Calculated properties

compound	space group	system	theory	remark	result	experiment
SnCsI2Br perovskite	P4/mmm	-	DFT (PBEsol)	doubtful: the gap is so narrow that the bands may be crossed or inverted	calculated electronic band gap 0.06 eV	SnCsI2Br (phase not stated): optical gap 1.37 eV (Tauc plot)
ordered Si0.5Ge0.5S2	I-4	-	SCAN	-	effective mass of electrons 1.05 m_e	-
In4Ga2AlAs7	C2	-1.6% biaxial strain in the (001) plane	MACE-MPA-0 (machine-learned potential)	-	strain energy 3.729 meV/atom; average in-plane stress (tensile positive) -1.397 GPa	-
KPH	P1	uniaxial strain ∥ [100]: -3%	vdW-DF2	-	calculated lowest direct bandgap 1.736 eV	-
Be4MgSSe4	R3m	-	TPSS	-	calculated lowest direct bandgap 2.937 eV	-
ReMoTaSe6	Cm	shear strain of +0.75% between the [001] and [010] directions	HSE06+D3(BJ)	-	calculated electronic band gap 0.98 eV	-
Lu2GeSe	R-3m	on the lattice of Lu2SiSe	DFT (PBEsol)	-	calculated electronic band gap 0.00 eV	-
SbAs5S3Se6	Cm	uniaxial strain ∥ [100]: +1.5%	r2SCAN+D3(BJ)	-	average volume per atom 23.4 Å^3/atom	-
1T-TiSe2	-	+1.5% uniaxial deformation along [1-100], cell otherwise fixed	r2SCAN+D3(BJ)	-	average nearest-neighbour interatomic distance 2.549 Å; shortest Se nearest-neighbour distance 2.549 Å; maximum first-shell bond length around selenium 2.561 Å	-
AlCdRh4Sc2	P4/mmm	-	MACE-MPA-0 (machine-learned potential)	-	average volume per atom 15.9 Å^3/atom	-
AgCo	R-3m	at 2 GPa	HSE06 hybrid DFT	-	magnetic moment per atom 1.02 Bohr magnetons per atom	-
Na2FeC5N6H4O3	Pnnm	biaxial ε∥ = -2%, (001) plane	DFT-LDA	-	effective mass of electrons 8.80 m_e	-
AlCu2Ca	R-3m	-	PBEsol+D3(BJ)	-	average volume per atom 17.9 Å^3/atom	-
V4WIr5	P4/mmm	-	r2SCAN meta-GGA	-	DOS near EF (about ±0.2 eV) 0.932 states/eV per atom	-
Sc2Pd6B	Fm-3m	-	HSE06 hybrid DFT	-	DOS near EF (about ±0.2 eV) 0.519 states/eV per atom	-
T′-phase CuLa2O4	-	-	SCAN	-	DOS near EF (about ±0.2 eV) 0.106 states/eV per atom	-